At the r2SCAN meta-GGA level, Sc6GeSb2Se3 (C2/m) shows a NN Sc–Ge separation of 2.68 Å, a NN Sc–Se separation of 2.73 Å and a NN Sc–Sb separation of 2.86 Å.